At the r²SCAN level, niobium nitride (Nb$_{4}$N$_{5}$) (I4/m) shows a density of states within about 0.2 eV of the Fermi level of 0.201 states/eV per atom. At the HISS level, a (110)-oriented film of intermetallic Ir$_{2}$ZnAl (~13 Å thick, outermost Ir replaced by Sc) (remark: doubtful) shows a density of states within about 0.2 eV of the Fermi level of 0.313 states/eV per atom. According to GGA-PBEsol, intermetallic Hf$_{6}$Fe$_{5}$Co(001) surface (Immm) (d$_{slab}$ = 13.2 Å) has a density of states within about 0.2 eV of the Fermi level of 0.795 states/eV per atom and a spin polarisation near the Fermi level of -13.56 %. At the HISS level, calcium silver germanide (CaAgGe$_{2}$) (P2$_{1}$/m) shows a density of states within about 0.2 eV of the Fermi level of 0.199 states/eV per atom.